DFT results

Formula; Symmetry; System; Theory; Remark; Result
clean monoclinic HfO2(-111); -; ordered monolayer of the phosphonic acid C12H27O3P (R-PO(OH)2 → RPO3H* + H*, R = dodecyl, H* on a surface anion), 2.29 molecules/nm², 1 per cell; r2SCAN+rVV10 on rev-vdW-DF2 geometries; "this kind of calculation missed its lab check; such changes were mostly too negative; protons moved, so the layer isn't quite the equation's product"; coating-induced work function change Δφ from the vacuum level shift under flat-band conditions -1.27 eV
indium phosphide InP; F-43m; ordered Ga-for-In substitution (1 per 4 In sites), P-43m In3GaP4 cell, zero net charge, (111)[11-2] shear deformation with all other strains free to relax; DFT (PBEsol); "not checked against measurements; earlier instabilities weren't tested"; "ideal shear strength τ_max (first peak of true stress vs. strain) 4.36 GPa; γ_eng at τ_peak 31.5 %; ideal shear strength change (τ_alloy − τ_host)/τ_host 9.5 %"
gas-phase reaction CF2CCHCCF → CFCCHCCF + F; -; -; ωB97M(2)//PBE0-D3(BJ); not checked against measurements; ΔH_rxn at 298 K 455.3 kJ mol⁻¹
Ti in place of one Ru atom 0.7 Å below the Ru(10-10) surface; -; -; r2SCAN+rVV10 on rescaled rev-vdW-DF2 geometries; the same calculation in rev-vdW-DF2 missed its lab check on pure metals; "substitution energy of Ti for Ru relative to bulk Ti and bulk Ru -1.68 eV; E_seg (vs. equivalent site 4.6 Å deep, negative when this site is preferred) -0.52 eV"
the reaction SiCl3CH3* → CH3* + SiCl3* on Si-terminated NbSi2(10-12); -; -; RPBE//rev-vdW-DF2; "a lower path, on which other bonds change too, may exist; only an estimate, as no saddle converged"; transition-state energy relative to the gas-phase reactant 2.20 eV
Ge-alloyed polar Pca2₁ Hf0.5Zr0.5O2 with Ge on 6.25% of cation sites; -; uniform switching with polar-spacer interchange, (001) film, ε_biax = -3%, one quasirandom Hf15Zr15Ge2O64 cell; r2SCAN+rVV10; -; "V/N_cation at the transition state 32.01 Å^3; computed VBM–CBM gap (at the transition state) 4.3 eV"
monoclinic (P21/c) Hf0.5Zr0.5O2 with Be on 9.38% of the cation sites and compensating vacancies on 4.69% of the O sites; -; stress-free, one quasi-random Zr15Hf14Be3O61 cell; r2SCAN+rVV10; not checked against measurements; "shortest lattice parameter of the pseudocubic cell 5.122 Å; intermediate pseudo-cubic cell parameter 5.162 Å; long-axis lattice parameter of the pseudocubic cell 5.300 Å"
Ti-alloyed polar Pca2₁ ZrO2 with Ti on 6.25% of cation sites; -; ε = -1% (biaxial), (001) film, Zr30Ti2O64 SQS supercell, uniform P reversal, oxygen moving across the cation planes via a Pbcm structure; r2SCAN+rVV10; "this method missed its lab check; real films switch at far lower fields"; "theoretical intrinsic coercivity from the steepest slope of the polarization-reversal path, forward 12.7 MV/cm; backward intrinsic coercive field (maximum-slope estimate from the switching path) 12.8 MV/cm"
gas-phase negative ion formation via e⁻ + NbOCl → NbO + Cl⁻; -; -; CCSD(T)//ωB97X-D3(BJ); "not checked against measurements; some of this molecule's thresholds have a large triples correction"; thermochemical reaction threshold ΔE(0 K) 0.92 eV
a-Ta2O5 slab with 4.7 surface OH per nm²; -; reaction O-H* + Ru(PhEt)(Et-chd) → O-Ru(PhEt)(Et-chd·H)* (Ru(PhEt)(Et-chd) = (1-ethyl-1,4-cyclohexadiene)(ethylbenzene)ruthenium), 10 Pa gas pressure, 1.27 nm² cell; transition-state theory on HSE06-D3(BJ)//r2SCAN+rVV10; "r2SCAN+rVV10 missed its lab check on sticking probabilities; a lower path may exist; a structure isn't fully relaxed; one patch of a glass that a learned potential made; the path runs on past a lower product; the product can fall back, so it assumes a further step that takes 1 s; the slab has a lower form; with estimated vibrations"; "log10 of net reaction events per site per second at 150 °C, disregarding competing reactions -8.6; log10 of net reaction events per site per second at 250 °C, disregarding competing reactions -7.3; log10 of net reaction events per site per second at 350 °C, disregarding competing reactions -8.0; log10 of net reaction events per site per second at 450 °C, disregarding competing reactions -9.0"
clean W(100) surface; -; one impact of a neutral 8 eV He atom, incident along the normal, on a line that passes 0.93 Å from W at the top and 1.44 Å from W 1.5 Å below the top, slab at 0 K; r2SCAN molecular dynamics; "not checked against measurements; one trajectory, not a mean"; number of slab bonds that remain broken 0.00
adsorbed H2Se on Si(111):H with every surface Si site bearing one H; -; undissociated, 0.87 molecules/nm²; rev-vdW-DF2//r2SCAN+rVV10; not checked against measurements; ΔE_ads (negative means binding) -0.13 eV
transition state of the gas-phase protolysis Ir(acac)(cod) + N2H4 → Ir(NH2NH)(cod) + Hacac; -; "singlet path; Hacac: acetylacetone (enol), acac: acetylacetonate, cod: 1,5-cyclooctadiene"; ωB97X-D3(BJ); -; "breaking Ir–O bond length 2.10 Å; Ir-O Mayer bond order (breaking bond) 0.33; breaking H–N bond length 2.37 Å; H-N Mayer bond order (breaking bond) 0.06; incipient Ir–N bond distance 1.96 Å; Mayer bond order (MBO) of the Ir–N bond being formed 0.90"
reaction [Si(C2H4NO2)2(OH)2] + H2O ⇌ [Si(C2H4NO2)2(OH)3]⁻ + H⁺ in aqueous solution; -; ligand, in any protonation state: glycinate; ωB97M-V/SMD//B3LYP-D4 with 12 explicit outer waters; "this method missed its lab check; the method's mean absolute error on like measurements is 1.6 log units"; "−log₁₀ K_a (T = 25 °C) 14.2; Δ_rG° at 25 °C 81.0 kJ mol⁻¹"
β-Si3N4; -; Si-site Ti (Ti_{Si}), charge -1, spin 1/2, about Cs symmetry, nucleus: Si with 4 N at 1.67 to 1.76 Å, 2.97 Å from the atom with the most spin; r2SCAN on HSE06 geometries; -; N↑ − N↓ in the atom's Voronoi cell 0.007 electrons
α-Ge; -; substitutional C dopant neighboring an interstitial F atom (C_{Ge}–F_{i}), energetically preferred configuration in each charge state; r2SCAN meta-GGA; -; "(+/-) level relative to the valence band maximum 0.05 eV; pressure coefficient of ε(+1/-1) − E_V -31 meV/GPa; pressure dependence of the (+1/-1) level depth below E_C, d(E_C − E_T)/dP 78 meV/GPa"
gas-phase dissociative ionization e⁻ + BMe(NH2) → B(NH2)⁺ + CH3 + 2 e⁻; -; -; B2GP-PLYP-D3(BJ)//ωB97X-D3(BJ); not checked against measurements; thermochemical reaction threshold ΔE(0 K) 11.81 eV
fragmentation of gaseous HfCl3(NiPr2) into HfCl3 and NiPr2⁻ upon electron capture; -; -; r2SCAN-D4//ωB97X-D3(BJ); not checked against measurements; thermochemical reaction threshold ΔE(0 K) 3.44 eV
hybrid organosilica glass (SiCOH) with CH2 substituted for one in four bridging oxygens (simulation cell Si32C16O48H32); -; reaction Si-O + H2O → Si-OH + H-O of one molecule with one Si-O bond, one site picked for a low-lying TS, d(Si–O) = 1.63 Å, ∠Si–O–Si = 138°, attacked Si bound to 3 O + 1 C, leaving O to 2 Si; transition-state theory on r2SCAN+rVV10; "not checked against measurements; the glass is a bond-switching model; may be several orders of magnitude too high; the highest of 2 saddles; rough, as the saddle's unstable mode wasn't resolved; no tunnelling or back reaction"; "log10 rate coefficient (s⁻¹, molecule already at the bond, 25 °C) -10.2; decadic logarithm of the rate in s⁻¹, normalised per bond, with the dissolved molecules in equilibrium with 1 bar of gas at 25 °C -10.2"
a free-standing (101) film of 6 cation layers cut from tetragonal (P42/nmc) HfO2; -; indexed on a 3.6 × 3.6 × 5.2 Å cell, bare, doped with 1 La for Hf and 1 interstitial H per 45 Å² cell, dopants in the outermost cation layer; LDA on r2SCAN+rVV10 geometries; "the same calculation in r2SCAN+rVV10 missed its lab check; the doped film is only metastable; the doped film is only metastable with the dopants in the middle"; La segregation energy with respect to the middle of the slab (negative values favour segregation) -2.940 eV per La
fcc Rh [111]-tilt asymmetric GB (-9 16 -7)/(-1 1 0) (25.9°); -; -; PBEsol + Landauer transport; the same calculation in r2SCAN missed its lab check; "RA product 0.433 fΩ m²; mean electron reflection probability for incidence from the (-9 16 -7) grain 49.7 %; mean electron reflection probability for incidence from the (-1 1 0) grain 50.2 %; G/A (Landauer) 1.153 ×10¹⁵ S/m²"
alpha-Al2O3; -; interstitial Fe atom (Fe_{i}); HSE06 hybrid DFT; "a lower state may be missing; this method missed its lab check on levels"; photoluminescence linewidth at 300 K for recombination of a conduction-band electron with the defect in charge state +3 0.78 eV
clean a-InGaZnO4 slab; -; Cl atom (bonded to Si, and to Ga of the surface) of intact adsorbed SiHCl3, adsorbed at a surface density of 0.86 × 10¹⁴ per cm²; HSE06 ΔSCF on r2SCAN+rVV10 geometries; "not checked against measurements; one small patch, and a learned potential made the glass; partly dissociated, with a bond stretched by over 18%; at best metastable, as a reacted form is lower"; Cl 2p3/2 XPS chemical shift referenced to the Cl atom bonded to Si in the free SiHCl3 molecule -1.35 eV
[Co(C2H3N4)(H2O)5]⁺(aq); -; "octahedral, quartet, ligand bound by 1 ring N; ligand, in any protonation state: 3-amino-1,2,4-triazole"; ωB97M-V/SMD//B3LYP-D4 with 12 explicit outer waters; -; sum of IAO charges on the outer-shell water molecules 0.16 e
amorphous In-Zn-O with In:Zn = 1:2; -; "O atom (bonded to 1 In and 3 Zn; 3.05 Å from the defect) at an O vacancy holding one H (charge +1; as H on metal; the missing O was bonded to 1 In and 3 Zn; nearest metals Zn at 1.6 Å, Zn at 2.3 Å, In at 2.3 Å, Zn at 2.9 Å and Zn at 3.6 Å)"; HSE06 on r2SCAN geometries; "such values missed their lab check; a learned potential made the glass; includes a lasting rearrangement of the glass"; NQCC C_Q for ¹⁷O -2.31 MHz
zinc blende GaN co-doped with 4.17% Ca and 4.17% Ti on the cation sites; -; fully relaxed, single Ga44Ca2Ti2N48 SQS; DFT (PBEsol); not checked against measurements; E − E_wz 28.1 meV per formula unit
amorphous In-Zn-O with In:Zn = 1:1; -; "O atom (bonded to 3 In; 2.83 Å from the defect) at interstitial H (charge -1; as a hydroxyl; nearest metals Zn at 2.4 Å, Zn at 2.5 Å, In at 2.5 Å, In at 2.6 Å and In at 2.7 Å)"; HSE06 on r2SCAN geometries; "such values missed their lab check; a learned potential made the glass; it may ionize in a larger cell; metals trap two of the electrons, and in HSE06 such forms are almost never as stable as charge +1; includes a lasting rearrangement of the glass"; NQCC C_Q for ¹⁷O 4.89 MHz
transfer of SiH from adsorbed cyclo[CH(SiH)CHCHCHCH] to the Si-terminated (112) face of tetragonal MoSi2 to leave adsorbed Cp; -; -; RPBE//rev-vdW-DF2; "the surface itself rearranges; the saddle has no imaginary mode on a rigid slab"; activation barrier relative to the adsorbed reactant 0.24 eV
B1 MgO; -; Mg-site Li (Li_{Mg}), energetically preferred configuration in each charge state; HSE06 hybrid DFT; "the supercell may bias an open shell's anisotropy; a charge isn't stable at this strain; not checked against measurements"; charge transition level ε(+1/0) relative to the VBM at -2% biaxial strain in the (001) plane, most favorable defect orientation -0.050 eV
amorphous Si2N2O with surface coverages of 1.7 nm⁻² for NH2, 3.4 nm⁻² for OH and 3.4 nm⁻² for NH; -; reaction O-H* + SiH3Me → O-SiH2Me* + H2 (SiH3Me = methylsilane), cell footprint 1.18 nm²; HSE06-D3(BJ)//r2SCAN+rVV10; "not checked against measurements; its edge-sharing tetrahedra may be unusually reactive; one patch of a glass that a learned potential made; the gaseous product is hardly bound there; the slab has a lower form"; ΔE_rxn (separated reactants → adsorbed products) -1.09 eV
C; Fd-3m; substitutional La dopant (La_{C}), 1E20 defects/cc, defect charge +1, free-carrier scattering off; r2SCAN + T-matrix and Boltzmann transport; this method missed its lab check on dopants that give free carriers; "phonon thermal conductivity at 200 K 511 W/(m·K); phonon thermal conductivity at 400 K 342 W/(m·K); phonon thermal conductivity at 600 K 317 W/(m·K)"
CHOH on Mo(110) with 10.7 preadsorbed F atoms per nm²; -; 1.12 nm² of surface per periodic cell; r2SCAN+rVV10//rev-vdW-DF2; "the same calculation in rev-vdW-DF2 missed its lab check on clean surfaces; the layer rearranges into a higher form than its reference, and a lower one may exist; the layer has a lower arrangement that the search missed"; formation energy relative to CH4(g), H2O(g) and H2(g) 1.16 eV